First-principles data

Calculations on a (010)-oriented surface of indium monobismuthide (InBi) [Pmmn] (d_slab = 16.9 Å) with PET-OMat-S (machine-learned potential) yield a surface energy of 0.20 J/m2.
With PBEsol, we obtain for a (001)-oriented surface of Si6 V1 W2 [C222] (d_slab = 19.3 Å) a surface energy of 2.38 J/m2.